DFT results

With the bands' velocities (r²SCAN, with PBEsol's spin-orbit correction), we obtain for rhombohedral Y2Hf2N3 (R-3m, #166) (spin-orbit: if heavy) a Drude plasma frequency from r2SCAN, SOC-corrected where applicable of 2.99 eV.
With the bands' velocities (r²SCAN, with PBEsol's spin-orbit correction), we obtain for orthorhombic LiSc2Pt2 (Immm, #71) a Drude plasma frequency from r2SCAN, SOC-corrected where applicable of 3.09 eV.
Calculations on orthorhombic Hf2NbAl (Cmcm, #63) with the bands' velocities (r²SCAN, with PBEsol's spin-orbit correction) yield a Drude plasma frequency from r2SCAN, SOC-corrected where applicable of 2.67 eV.
Calculations on In3Te2 (R-3m) with the bands' velocities (r²SCAN, with PBEsol's spin-orbit correction) yield a Drude plasma frequency from r2SCAN, SOC-corrected where applicable of 4.29 eV.
With the bands' velocities (r²SCAN, with PBEsol's spin-orbit correction), we obtain for ScMg3Au2 (Pmc21) a Drude plasma frequency from r2SCAN, SOC-corrected where applicable of 3.55 eV.
Calculations on orthorhombic Ni4InSb (Cmcm, #63) with the bands' velocities (r²SCAN, with PBEsol's spin-orbit correction) yield a Drude plasma frequency from r2SCAN, SOC-corrected where applicable of 3.17 eV.
Calculations on trigonal Rh3Sn2 (P-3m1, #164) with the bands' velocities (r²SCAN, with PBEsol's spin-orbit correction) yield a Drude plasma frequency from r2SCAN, SOC-corrected where applicable of 4.18 eV.
With the bands' velocities (r²SCAN, with PBEsol's spin-orbit correction), we obtain for tetragonal Hf2Ga (I4/mcm, #140) a Drude plasma frequency from r2SCAN, SOC-corrected where applicable of 4.09 eV.
Calculations on Lu2BC2 (I4/mmm) with the bands' velocities (r²SCAN, with PBEsol's spin-orbit correction) yield a Drude plasma frequency from r2SCAN, SOC-corrected where applicable of 4.13 eV.
With the bands' velocities (r²SCAN, with PBEsol's spin-orbit correction), we obtain for orthorhombic HfIr2 (Cmmm, #65) (spin-orbit: if heavy) a Drude plasma frequency from r2SCAN, SOC-corrected where applicable of 4.80 eV.
With the bands' velocities (r²SCAN, with PBEsol's spin-orbit correction), we obtain for monoclinic Ti3Ta2C4 (C2/m, #12) (spin-orbit: if heavy) a Drude plasma frequency from r2SCAN, SOC-corrected where applicable of 2.89 eV.
With the bands' velocities (r²SCAN, with PBEsol's spin-orbit correction), we obtain for rhombohedral Bi3Te4 (R-3m, #166) a Drude plasma frequency from r2SCAN, SOC-corrected where applicable of 2.77 eV.
Calculations on orthorhombic Ti2PbSi3 (Pmmn, #59) with the bands' velocities (r²SCAN, with PBEsol's spin-orbit correction) yield a Drude plasma frequency from r2SCAN, SOC-corrected where applicable of 2.39 eV.
Calculations on cubic Sc4Ir7Si6 (Im-3m, #229) with the bands' velocities (r²SCAN, with PBEsol's spin-orbit correction) yield a Drude plasma frequency from r2SCAN, SOC-corrected where applicable of 2.46 eV.
With the bands' velocities (r²SCAN, with PBEsol's spin-orbit correction), we obtain for TaNi5Zn2 (I4/mmm) a Drude plasma frequency from r2SCAN, SOC-corrected where applicable of 3.07 eV.
Calculations on NaCuSn2 (Cmcm) with the bands' velocities (r²SCAN, with PBEsol's spin-orbit correction) yield a Drude plasma frequency from r2SCAN, SOC-corrected where applicable of 4.75 eV.
With the bands' velocities (r²SCAN, with PBEsol's spin-orbit correction), we obtain for orthorhombic Sr2PtGa (Amm2, #38) (spin-orbit: if heavy) a Drude plasma frequency from r2SCAN, SOC-corrected where applicable of 3.66 eV.
Calculations on tetragonal PbZr2O2 (I4/mmm, #139) with the bands' velocities (r²SCAN, with PBEsol's spin-orbit correction) yield a Drude plasma frequency from r2SCAN, SOC-corrected where applicable of 3.85 eV.
Calculations on TaNbW (Fmm2) with the bands' velocities (r²SCAN, with PBEsol's spin-orbit correction) yield a Drude plasma frequency from r2SCAN, SOC-corrected where applicable of 7.36 eV.
Calculations on tetragonal Hf3Re2Au (P4/mmm, #123) with the bands' velocities (r²SCAN, with PBEsol's spin-orbit correction) yield a Drude plasma frequency from r2SCAN, SOC-corrected where applicable of 3.68 eV.
With the bands' velocities (r²SCAN, with PBEsol's spin-orbit correction), we obtain for orthorhombic Ba2Au3Si (Fmmm, #69) a Drude plasma frequency from r2SCAN, SOC-corrected where applicable of 2.43 eV.
With the bands' velocities (r²SCAN, with PBEsol's spin-orbit correction), we obtain for eta-Hf3N2 (R-3m, #166) a Drude plasma frequency from r2SCAN, SOC-corrected where applicable of 3.49 eV.
Calculations on Hf3ZnN (Cmcm) with the bands' velocities (r²SCAN, with PBEsol's spin-orbit correction) yield a Drude plasma frequency from r2SCAN, SOC-corrected where applicable of 3.84 eV.
Calculations on Y3PtAg2 (P-3m1) with the bands' velocities (r²SCAN, with PBEsol's spin-orbit correction) yield a Drude plasma frequency from r2SCAN, SOC-corrected where applicable of 3.86 eV.
With the bands' velocities (r²SCAN, with PBEsol's spin-orbit correction), we obtain for tetragonal La4SnSe3 (I4/mmm, #139) a Drude plasma frequency from r2SCAN, SOC-corrected where applicable of 3.57 eV.
With the bands' velocities (r²SCAN, with PBEsol's spin-orbit correction), we obtain for Cu3SbSe4 (I-42m) a Drude plasma frequency from r2SCAN, SOC-corrected where applicable of 1.69 eV.
With the bands' velocities (r²SCAN, with PBEsol's spin-orbit correction), we obtain for tetragonal Ta2W (I4/mmm, #139) a Drude plasma frequency from r2SCAN, SOC-corrected where applicable of 6.80 eV.
Calculations on cubic SrIrP (P213, #198) with the bands' velocities (r²SCAN, with PBEsol's spin-orbit correction) yield a Drude plasma frequency from r2SCAN, SOC-corrected where applicable of 2.41 eV.
With the bands' velocities (r²SCAN, with PBEsol's spin-orbit correction), we obtain for Zr6Tc5Au (P-3m1) (spin-orbit: if heavy) a Drude plasma frequency from r2SCAN, SOC-corrected where applicable of 4.21 eV.
With the bands' velocities (r²SCAN, with PBEsol's spin-orbit correction), we obtain for monoclinic TaNb5C4 (C2/m, #12) a Drude plasma frequency from r2SCAN, SOC-corrected where applicable of 3.21 eV.
Calculations on trigonal CaLaPt2P2 (P-3m1, #164) with the bands' velocities (r²SCAN, with PBEsol's spin-orbit correction) yield a Drude plasma frequency from r2SCAN, SOC-corrected where applicable of 3.87 eV.
Calculations on rhombohedral Nb3Mo3SnSi (R3, #146) with the bands' velocities (r²SCAN, with PBEsol's spin-orbit correction) yield a Drude plasma frequency from r2SCAN, SOC-corrected where applicable of 2.98 eV.